DFT results

According to r2SCAN, the (001) surface plane of Nb$_2$V$_5$CrBeB$_4$ (No. 124) (non-spin-polarized) has a specific surface energy of 3.06 J m-2.
According to r2SCAN, the (101) surface plane of ZrMnNi (No. 38) has a specific surface energy of 2.08 J m-2.